We ran vdW-DF-cx on Tl4Sb4TeS7 [P1] and found that its density is 6.35 g cm⁻³ and its energy above the convex hull of competing phases is 40 meV/atom.
When NaCu2F6 [C2/m] is calculated with r2SCAN, the density is 3.98 g cm⁻³, the energy above the convex hull of competing phases is -3 meV/atom and the crystal binding energy relative to isolated atoms is 3.61 eV/atom.
When orthoferrite YbFeO3 [Pnma] is calculated with r2SCAN, the density is 8.40 g cm⁻³, the energy above the convex hull of competing phases is 22 meV/atom and the crystal binding energy relative to isolated atoms is 5.62 eV/atom. Experiment gives YbFeO3 (Pnma) a density of 8.35 g/cm³ (orthorhombic).
We ran r2SCAN on Ga2GeO5 [C2/c] and found that its density is 6.24 g cm⁻³, its energy above the convex hull of competing phases is 28 meV/atom and its crystal binding energy relative to isolated atoms is 4.93 eV/atom. Experiment gives Ga2GeO5 (Pnnm) a density of 4.98 g/cm³.
We ran r2SCAN on NiZn2Al [Cmcm] and found that its density is 6.86 g cm⁻³, its energy above the convex hull of competing phases is 52 meV/atom, its crystal binding energy relative to isolated atoms is 3.10 eV/atom and its total density of states (TDOS) at E_F is 0.30 per eV per atom.
We ran r2SCAN on Ru3Ge [I-4] and found that its density is 11.11 g cm⁻³, its energy above the convex hull of competing phases is 187 meV/atom, its crystal binding energy relative to isolated atoms is 5.64 eV/atom and its total density of states (TDOS) at E_F is 0.84 per eV per atom.
When RbLiO2 [C2/m] is calculated with r2SCAN, the density is 3.65 g cm⁻³, the energy above the convex hull of competing phases is 22 meV/atom and the crystal binding energy relative to isolated atoms is 3.36 eV/atom.
When GaSi [Pmma] is calculated with r2SCAN, the density is 4.25 g cm⁻³, the energy above the convex hull of competing phases is 84 meV/atom, the crystal binding energy relative to isolated atoms is 3.67 eV/atom and the total density of states (TDOS) at E_F is 0.20 per eV per atom.
When ScPS4 [P21/c] is calculated with r²SCAN+rVV10, the density is 2.36 g cm⁻³, the energy above the convex hull of competing phases is 27 meV/atom and the crystal binding energy relative to isolated atoms is 4.41 eV/atom.
We ran r²SCAN+rVV10 on FeGa3O6 [C2/c] and found that its density is 5.66 g cm⁻³, its energy above the convex hull of competing phases is 33 meV/atom and its crystal binding energy relative to isolated atoms is 5.12 eV/atom.
When Hf3V8Mn [P-4m2] is calculated with r2SCAN, the density is 8.60 g cm⁻³, the energy above the convex hull of competing phases is 96 meV/atom, the crystal binding energy relative to isolated atoms is 4.93 eV/atom and the total density of states (TDOS) at E_F is 1.13 per eV per atom.
When AlTiNS2 [P-3m1] is calculated with r²SCAN+rVV10, the density is 3.32 g cm⁻³, the energy above the convex hull of competing phases is 66 meV/atom, the crystal binding energy relative to isolated atoms is 5.44 eV/atom and the total density of states (TDOS) at E_F is 0.07 per eV per atom.
When Sc6Ir2B [Immm] is calculated with r2SCAN, the density is 6.52 g cm⁻³, the energy above the convex hull of competing phases is 209 meV/atom, the crystal binding energy relative to isolated atoms is 5.52 eV/atom and the total density of states (TDOS) at E_F is 0.63 per eV per atom.
When Na4CrF6 [P4/mmm] is calculated with r²SCAN+U, the density is 2.33 g cm⁻³ and the energy above the convex hull of competing phases is 385 meV/atom.
We ran r2SCAN on Zr5Pb3Si [P63/mcm] and found that its density is 9.26 g cm⁻³, its energy above the convex hull of competing phases is -43 meV/atom, its crystal binding energy relative to isolated atoms is 5.18 eV/atom and its total density of states (TDOS) at E_F is 0.59 per eV per atom.
We ran r2SCAN on Ba2IrO5 [Pnma] and found that its density is 7.53 g cm⁻³, its energy above the convex hull of competing phases is -19 meV/atom and its crystal binding energy relative to isolated atoms is 5.24 eV/atom.
When Co2IrO4 [Pbca] is calculated with r²SCAN+U, the density is 7.95 g cm⁻³ and the energy above the convex hull of competing phases is 117 meV/atom.
We ran r²SCAN+U on Fe11V8O30 [P-1] and found that its density is 4.94 g cm⁻³.
When B8 MnO is calculated with r²SCAN+rVV10, the density is 5.52 g cm⁻³, the energy above the convex hull of competing phases is 106 meV/atom and the crystal binding energy relative to isolated atoms is 4.98 eV/atom. As measured, MnO (Fm-3m) has a cohesive energy of 915.1 kJ/mol (298.15 K, atomisation enthalpy at 298 K). As measured, MnO (manganosite, Fm-3m) has a density of 5.44 g/cm³.
We ran r2SCAN on Ag5Au3Si2 [Pmma] and found that its density is 10.97 g cm⁻³, its energy above the convex hull of competing phases is 26 meV/atom, its crystal binding energy relative to isolated atoms is 3.42 eV/atom and its total density of states (TDOS) at E_F is 0.22 per eV per atom.
We ran r2SCAN on Ru2Si3 [P21/c] and found that its density is 6.94 g cm⁻³ and its crystal binding energy relative to isolated atoms is 5.93 eV/atom. When Ru2Si3 (Pbcn) is measured, the density is 6.96 g/cm³ (300 K).
We ran r2SCAN on Tl3Lu2CuCd3Zn3Mn2S13 [Cm] and found that its density is 5.62 g cm⁻³, its energy above the convex hull of competing phases is 34 meV/atom and its crystal binding energy relative to isolated atoms is 3.71 eV/atom.
When Ru3Se5F2 [Pmma] is calculated with r²SCAN+rVV10, the density is 6.53 g cm⁻³, the energy above the convex hull of competing phases is 257 meV/atom, the crystal binding energy relative to isolated atoms is 4.18 eV/atom and the total density of states (TDOS) at E_F is 0.20 per eV per atom.
When ordered In0.4Al0.6N [Pna21] is calculated with r2SCAN, the density is 5.18 g cm⁻³, the energy above the convex hull of competing phases is 16 meV/atom and the crystal binding energy relative to isolated atoms is 4.95 eV/atom.
We ran r²SCAN+rVV10 on AgGeSiTe4 [C2] and found that its density is 5.67 g cm⁻³, its energy above the convex hull of competing phases is 44 meV/atom, its crystal binding energy relative to isolated atoms is 3.18 eV/atom and its total density of states (TDOS) at E_F is 0.19 per eV per atom.
We ran r2SCAN on ScNiSi3 [Cmmm] and found that its density is 4.14 g cm⁻³, its energy above the convex hull of competing phases is -21 meV/atom, its crystal binding energy relative to isolated atoms is 5.17 eV/atom and its total density of states (TDOS) at E_F is 0.24 per eV per atom. Experiment gives ScNiSi3 (Amm2) a density of 4.09 g/cm³ (measured density).
When ZrZnBi2 [Pmmn] is calculated with r²SCAN+rVV10, the density is 10.00 g cm⁻³, the energy above the convex hull of competing phases is 46 meV/atom, the crystal binding energy relative to isolated atoms is 3.45 eV/atom and the total density of states (TDOS) at E_F is 0.45 per eV per atom.
When YPSe3 [Pna21] is calculated with r²SCAN+rVV10, the density is 4.74 g cm⁻³, the energy above the convex hull of competing phases is 79 meV/atom and the crystal binding energy relative to isolated atoms is 4.27 eV/atom.
We ran r²SCAN+rVV10 on CuFeSe2 [P1] and found that its density is 5.53 g cm⁻³, its energy above the convex hull of competing phases is 43 meV/atom and its crystal binding energy relative to isolated atoms is 3.94 eV/atom. Measurements on CuFeSe2 (eskebornite, Pm-3m) find a density of 5.44 g/cm³ (calculated from X-ray cell).
We ran r²SCAN+U on FeMoO3 [R-3] and found that its density is 5.98 g cm⁻³ and its energy above the convex hull of competing phases is 15 meV/atom.
When ReBr2Cl2 [Fdd2] is calculated with r²SCAN+rVV10, the density is 5.64 g cm⁻³, the energy above the convex hull of competing phases is 74 meV/atom and the crystal binding energy relative to isolated atoms is 3.29 eV/atom.
We ran r2SCAN on ZrGa2Si [I4/mmm] and found that its density is 6.45 g cm⁻³, its crystal binding energy relative to isolated atoms is 4.40 eV/atom and its total density of states (TDOS) at E_F is 0.484 per eV per atom.